First-principles data

We ran GGA-PBEsol on the (010) surface plane of Mn₂Al₃Si₂ (Cm) (thickness t = 4.5 Å) (remark: doubtful: the cells may differ in a second way, such as a distortion that only some of them made, so their differences needn't come from the stated change) and found that its mean density of states in a window of roughly ±0.2 eV centred on EF is 0.685 states/eV per atom and its spin polarization near EF is -19.21 %.
We ran HSE on the (010) surface plane of Y₆BiSe₅ (C2/m) (thickness t = 6.1 Å) and found that its mean density of states in a window of roughly ±0.2 eV centred on EF is 0.571 states/eV per atom.
When the (100) surface plane of TiVO₄ (Pmma) (thickness t = 3.8 Å) is calculated with GGA-PBEsol, the mean density of states in a window of roughly ±0.2 eV centred on EF is 0.252 states/eV per atom and the spin polarization near EF is 58.25 %.
We ran r2SCAN+rVV10 on the (101̄0) surface plane of YNi₂Ge (P6₃/mmc) (thickness t = 10.5 Å) and found that its mean density of states in a window of roughly ±0.2 eV centred on EF is 0.639 states/eV per atom.
When the (110) surface plane of Sc₆S₅ (C2/m) (thickness t = 15.5 Å) is calculated with DFT-LDA, the mean density of states in a window of roughly ±0.2 eV centred on EF is 0.647 states/eV per atom.
When Rh₃Si (I4/mcm) is calculated with DFT-LDA, the mean density of states in a window of roughly ±0.2 eV centred on EF is 0.863 states/eV per atom.
When a (11-20) film of BaMgAu2 (about 14 Å thick (on the ordered crystal's own axes), with Cu for the outermost Au) is calculated with HSE, the mean density of states in a window of roughly ±0.2 eV centred on EF is 0.458 states/eV per atom.
We ran GGA-PBEsol on the (101̄0) surface plane of Ca₂IrZn₆ (P3̄m1) (thickness t = 9.6 Å) (remark: doubtful) and found that its mean density of states in a window of roughly ±0.2 eV centred on EF is 0.438 states/eV per atom.
When a thin film exposing the (110) face of SrZrPt₂ (thickness t ≈ 10 Å (ordered-cell indices), Ca substitution at the outermost Sr sites) is calculated with HSE, the mean density of states in a window of roughly ±0.2 eV centred on EF is 0.490 states/eV per atom.
We ran GGA-PBEsol on the (100) surface plane of Sr₂Ag₂Ga (C2/c) (thickness t = 10.0 Å) and found that its mean density of states in a window of roughly ±0.2 eV centred on EF is 0.641 states/eV per atom.
When the (100) surface plane of MnCu₂Zn₆ (C2/m) (thickness t = 10.5 Å) is calculated with r²SCAN (remark: not the ground state), the mean density of states in a window of roughly ±0.2 eV centred on EF is 0.382 states/eV per atom, the spin polarization near EF is -12.18 % and the highest spin magnetic moment among all atomic sites is 3.800 μB.
When the (100) surface plane of HfZrAg (P4/nmm) (thickness t = 7.7 Å) is calculated with DFT-LDA, the mean density of states in a window of roughly ±0.2 eV centred on EF is 0.925 states/eV per atom.
When the (112̄0) surface plane of LaPdAuAg (R3m) (thickness t = 9.2 Å) is calculated with r²SCAN, the mean density of states in a window of roughly ±0.2 eV centred on EF is 0.484 states/eV per atom.
We ran GGA-PBEsol on the (110) surface of Mg4ZnGa (P4/mmm) (9.2 Å film) (remark: doubtful) and found that its mean density of states in a window of roughly ±0.2 eV centred on EF is 0.347 states/eV per atom.
We ran rev-vdW-DF2 on the (11-20) surface of TaSnSe2 (P63/mmc) (6.8 Å film) and found that its mean density of states in a window of roughly ±0.2 eV centred on EF is 0.296 states/eV per atom.
We ran r²SCAN on a thin film exposing the (101̄0) face of Mn₂AlO₆ (thickness t ≈ 8 Å (ordered-cell indices), Fe substitution at the outermost Mn sites) and found that its mean density of states in a window of roughly ±0.2 eV centred on EF is 0.434 states/eV per atom, its spin polarization near EF is 99.97 % and its highest spin magnetic moment among all atomic sites is 2.657 μB.